Computed values

monoclinic HfO₂, N dopant on an O site paired with a Sc dopant on a Hf site (N(O)–Sc(Hf)), charge +1, at a 3-fold site of O, C1 symmetry, atom: the defect's N, with 1 O, 1 Sc and 1 Hf as neighbours
functional: r²SCAN
highest local vibrational mode (LVM) frequency with only this atom allowed to move: 753 cm-1
Einstein-oscillator wavenumber ν̃_E for one atom vibrating along its second-stiffest axis in an otherwise rigid lattice: 548 cm-1
ν̃_E (softest axis, all other atoms fixed): 328 cm-1

diamond cubic Si, substitutional Mg (Mg(Si)), charge 0, C3v but nearly Td symmetry, atom: the defect's Mg, with 4 Si as neighbours
functional: r²SCAN
highest local vibrational mode (LVM) frequency with only this atom allowed to move: 304 cm-1
Einstein-oscillator wavenumber ν̃_E for one atom vibrating along its second-stiffest axis in an otherwise rigid lattice: 240 cm-1
ν̃_E (softest axis, all other atoms fixed): 239 cm-1
ω_E (stiffest axis, all other atoms clamped, 64-site cell, 1 k-point): 302 cm-1